DFT results

crystal, symmetry, case, theory, result, experiment
In3Ga2SbAs4, Cm, -, DFT-r2SCAN, volumetric mass density 5.512 g/cm³; mean nearest-neighbor separation 2.541 Å; lattice constant a 14.15 Å; b-axis length 4.250 Å; c 10.43 Å; angle between the a and c axes of the conventional cell 119.6 degrees, -
Cd4STe3, R3m, -, DFT-PBEsol, volumetric mass density 5.656 g/cm³; mean nearest-neighbor separation 2.702 Å; lattice constant a 4.476 Å; c 43.88 Å; average nearest-neighbor distance at the 4-coordinate Cd site 2.746 Å, -
BaCdCu4O6, #25, -, DFT-r2SCAN, volumetric mass density 6.184 g/cm³; mean nearest-neighbor separation 1.984 Å; lattice constant a 3.983 Å; b-axis length 10.68 Å; c 3.788 Å; average nearest-neighbor distance at the 6-coordinate Ba site 2.750 Å, -
Se2Zr, #129, -, DFT-PBEsol, volumetric mass density 6.582 g/cm³; mean nearest-neighbor separation 2.720 Å; lattice constant a 4.216 Å; c 7.072 Å; average nearest-neighbor distance at the 9-coordinate Zr site 2.897 Å, Se2Zr (P-3m1): density = 5.47 g/cm³
Al4BGaSb6, #156, -, DFT-r2SCAN, volumetric mass density 4.605 g/cm³; mean nearest-neighbor separation 2.573 Å; lattice constant a 4.270 Å; c 20.98 Å; average distance from the Sb site to its first coordination shell 2.617 Å, -
Cu3HfZr2, #123, -, DFT-r2SCAN, volumetric mass density 8.949 g/cm³; mean nearest-neighbor separation 2.777 Å, -
Al3AsBSb3, #156, -, DFT-r2SCAN, volumetric mass density 4.299 g/cm³; mean nearest-neighbor separation 2.496 Å; lattice constant a 4.148 Å; c 13.79 Å; average nearest-neighbor distance at the 4-coordinate B site 2.429 Å, -
PbSSe4Zn4, #119, -, DFT-PBEsol, volumetric mass density 5.581 g/cm³; mean nearest-neighbor separation 2.466 Å; lattice constant a 4.020 Å; c 30.07 Å; average nearest-neighbor distance at the 4-coordinate Pb site 2.908 Å, -
AuEuGeZn2, #107, -, DFT-PBEsol, volumetric mass density 9.548 g/cm³; mean nearest-neighbor separation 2.663 Å; lattice constant a 4.175 Å; c 11.02 Å; average nearest-neighbor distance at the 16-coordinate Eu site 3.335 Å, -
AsBrPo, #156, -, r2SCAN+D3(BJ), volumetric mass density 6.918 g/cm³; mean nearest-neighbor separation 2.892 Å; lattice constant a 4.036 Å; c 6.189 Å; average nearest-neighbor distance at the 6-coordinate As site 2.919 Å, -
GaNi3, #139, -, DFT-PBEsol, volumetric mass density 9.222 g/cm³; mean nearest-neighbor separation 2.472 Å; lattice constant a 3.634 Å; c 6.705 Å; average nearest-neighbor distance at the 12-coordinate Ni site 2.504 Å, -
Sn, #96, -, DFT-r2SCAN, volumetric mass density 6.324 g/cm³; mean nearest-neighbor separation 2.873 Å; lattice constant a 6.834 Å; c 8.009 Å; average nearest-neighbor distance at the 4-coordinate Sn site 2.883 Å, "Sn (I41/amd): density = 7304 kg/m³, or 7.304 g/cm³ (293 K)"
GaIn4AsP4, R3m, -, DFT-r2SCAN, volumetric mass density 4.806 g/cm³; mean nearest-neighbor separation 2.505 Å; lattice constant a 4.143 Å; c 50.75 Å; average nearest-neighbor distance at the 4-coordinate P site 2.535 Å, -
CdCuO2, I-42d, -, DFT-r2SCAN, volumetric mass density 6.298 g/cm³; mean nearest-neighbor separation 2.016 Å; lattice constant a 4.738 Å; c 9.768 Å; average nearest-neighbor distance at the 4-coordinate Cu site 1.950 Å, -
GaLiMn2O6, #146, spins alternating (0001) planes, DFT-r2SCAN, volumetric mass density 5.160 g/cm³; mean nearest-neighbor separation 1.880 Å, -
Pb5SSeTe3, #160, -, DFT-r2SCAN, volumetric mass density 6.087 g/cm³; mean nearest-neighbor separation 2.940 Å; lattice constant a 4.319 Å; c 77.48 Å; average nearest-neighbor distance at the 4-coordinate Pb site 3.110 Å, -
C13H10N4S5, C2, -, r2SCAN+D3(BJ), volumetric mass density 1.627 g/cm³; mean nearest-neighbor separation 1.234 Å; lattice constant a 21.20 Å; b-axis length 5.629 Å; c 6.635 Å; angle between the a and c axes of the conventional cell 99.53 degrees, -
Ni5Rh7, #25, -, DFT-PBEsol, volumetric mass density 11.34 g/cm³; mean nearest-neighbor separation 2.538 Å; lattice constant a 2.632 Å; b-axis length 7.845 Å; c 7.188 Å; average nearest-neighbor distance at the 12-coordinate Rh site 2.611 Å, -
La2FeGaC, P4/mmm, -, DFT-r2SCAN, volumetric mass density 6.327 g/cm³; mean nearest-neighbor separation 2.484 Å; lattice constant a 5.412 Å; c 3.722 Å; average nearest-neighbor distance at the 2-coordinate La site 2.706 Å, -
Tl2PbF2I4, I4/mmm, -, DFT-HSE06, volumetric mass density 6.122 g/cm³; mean nearest-neighbor separation 2.822 Å; lattice constant a 8.202 Å; c 9.366 Å; average nearest-neighbor distance at the 12-coordinate Tl site 3.854 Å, -
In3N2Sb, P31m, -, DFT-r2SCAN, volumetric mass density 6.520 g/cm³; mean nearest-neighbor separation 2.287 Å; lattice constant a 6.750 Å; c 6.380 Å; average nearest-neighbor distance at the 4-coordinate N site 2.262 Å, -
AsBiCs3Li2Rb, #156, -, DFT-r2SCAN, volumetric mass density 3.950 g/cm³; mean nearest-neighbor separation 3.363 Å; lattice constant a 5.250 Å; c 13.77 Å; average distance from the Li site to its first coordination shell 3.318 Å, -
CaS2Sn, #227, -, DFT-r2SCAN, volumetric mass density 3.805 g/cm³; mean nearest-neighbor separation 2.878 Å; lattice constant a 11.59 Å, -
In4PS4Sb3, #8, -, DFT-PBEsol, volumetric mass density 5.380 g/cm³; mean nearest-neighbor separation 2.545 Å; lattice constant a 9.025 Å; b-axis length 8.071 Å; c 9.083 Å; angle between the a and c axes of the conventional cell 113.4 degrees, -